Compound; Space group; System; lab value; Theory; Remark; Result
Zn2AuPd6; -; film with its surfaces parallel to the (010) planes, thickness ≈ 11 Å, indexed as {001} in the underlying tetragonal cell, Ni substituted for the outermost Pd; -; DFT (PBEsol); -; "mean distance to the nearest neighbour 2.476 Å; height between the outermost atoms 8.674 Å; distance from a replaced site to the nearest atom of the rest of the film 2.384 Å"
monoclinic In2Cu3Pd4 (001); C2/m; 15.9 Å thin film; -; DFT (PBEsol); -; density of states within about 0.2 eV of the Fermi level 0.339 states/eV per atom
La2Co5B4; Fmmm; Fe substituting for Co (site 2 of 3), 1 in 15; -; HSE06 hybrid DFT; -; density of states within about 0.4 eV of the Fermi level 0.190 states/eV per atom
Hf4C2AsSe; P-6m2; -; -; DFT (PBEsol); -; bulk modulus 179 GPa
Sr2Pt2Al3; C2/m; (100) surface, 9.7 Å film; -; SOGGA; -; density of states within about 0.2 eV of the Fermi level 0.540 states/eV per atom
tetragonal NbTiSb (100); I4mm; 7.0 Å thin film; -; r2SCAN meta-GGA; -; surface energy 1.9 J/m²
orthorhombic copper cadmium germanium selenide (110); -; 10.4 Å thin film; -; r2SCAN meta-GGA; -; surface energy 0.3 J/m²
tetragonal SnGe7C2; I-4m2; neutral missing Ge atom (site 2 of 4), 50 atoms/cell; -; r2SCAN meta-GGA; -; "mean outward shift of the defect site's first shell of neighbours -0.359 Å; largest shift of a host atom 0.496 Å"
orthorhombic Al2In2P3As; Fmm2; Si substitutional on Al, substituted fraction x = 1/8; -; r2SCAN meta-GGA; -; "lattice constant a 8.038 Å; lattice constant b 8.172 Å; lattice constant c 11.44 Å; mean distance from the doped site to its 4 nearest neighbours 2.345 Å; change in volume per atom -0.354 %"
orthorhombic Ge8SiC; Imm2; neutral missing C atom, relative to the pure elements, supercell of 50 atoms; -; HSE06 hybrid DFT; doubtful: it includes the strain energy of another functional's geometry; formation energy -1.1 eV
monoclinic CoCr3Te8; C2/m; nanosheet, 1 monolayer; -; r2SCAN meta-GGA; doubtful: it includes the strain energy of another functional's geometry; formation energy -0.2 eV per atom
triclinic Cu4SrBa3O6; P1; -; -; HSE06 hybrid DFT; -; "density 4.883 g/cm³; mean distance to the nearest neighbour 1.990 Å; lattice constant a 6.923 Å; lattice constant b 6.932 Å; lattice constant c 6.883 Å; mean distance from Ba to its 3 nearest neighbours 2.559 Å"
BaRhIn2; Cmcm; (001) surface, 12.0 Å film; -; DFT (PBEsol); -; work function 3.7 eV
Zr5Zn; P4/mmm; -; -; SevenNet-l3i5 (machine-learned potential); -; formation energy -0.1 eV per atom
tetragonal NiLaSb2; P4/nmm; neutral Sb-on-Ni antisite defect, 32 atoms/cell; -; r2SCAN meta-GGA; -; "mean outward shift of the defect site's first shell of neighbours 0.356 Å; largest shift of a host atom 0.384 Å"
tetragonal AuPt2Fe; P4/mmm; -; -; DFT (PBEsol); without LO-TO splitting; highest zone-center phonon frequency 261 cm⁻¹
famatinite-type Cu3AsSe4; -; Sb substitutional on Se, substituted fraction x = 1/16; -; r2SCAN meta-GGA; -; substitution energy 0.9 eV
monoclinic MoW2Ta3 (100); P2/m; 11.2 Å thin film; -; DFT (PBEsol); -; density of states within about 0.2 eV of the Fermi level 0.909 states/eV per atom
Nb4InC2P; P-6m2; (11-20) surface, 8.0 Å film; -; r2SCAN+SOC; doubtful: it includes the strain energy of another functional's geometry; surface energy 2.5 J/m²
triclinic Cu2MgP2O8; P1; Sb substitutional on P (site 2 of 2), substituted fraction x = 1/8; -; DFT-LDA; doubtful: the run may have ended in a false, metastable or unconverged electronic or spin state; "calculated widest gap near the Fermi level 1.853 eV; calculated gap between filled and empty levels 0.000 eV"
monoclinic TiCs2F4Cl2 (010); C2/m; 6.9 Å thin film; -; HSE06 hybrid DFT; -; electron affinity 3.0 eV
monoclinic zirconia (001); C2/m; 13.0 Å thin film; bulk ZrO2 (phase not stated): band gap = 5.8 eV; DFT (PBEsol); -; calculated band gap 4.0 eV
rhombohedral InCuO3 (11-20); R3m; 5.1 Å thin film; -; HSE06 hybrid DFT; -; calculated smallest direct gap 1.436 eV
orthorhombic Ga4Se3S; Pmc2_1; nanosheet, 2-layer; -; r2SCAN+D4; -; calculated band gap 2.1 eV